Computed values

We ran r2SCAN meta-GGA on Pd₃ZrMg₂ (P4/mmm, No. 123) and found that its DOS(E_F) is 0.45 per eV per atom.
When TiPuBaO₆ (P-31c, No. 163) is calculated with r2SCAN meta-GGA, the density of states effective mass for electrons is 10 m_e, the effective density of states in the conduction band at 300 K is 8.4e+20 cm⁻³, the E(next same-spin CB) − E(lowest CB) is 0.00 eV, the energy separation to the opposite-spin conduction band minimum is 0.66 eV, the hole mass is 4.5 m_e and the valence band DOS mass is 2.4 m_e.